First-principles data

An isolated sheet of ordered W0.5Mo0.5Se2 (on the lattice of WMoS4) was studied in optB88-vdW, where its mean electron effective mass equals 0.61 m_e.